{"formula": "niobium monoxide", "sg": "Pm-3m, No. 221", "xc": "DFT-PBE", "bulk modulus [GPa]": 244}
{"formula": "TiPtSi2", "sg": "Pmn21, No. 31", "xc": "PET-OMAD-S (machine-learned potential)", "bulk modulus [GPa]": 168}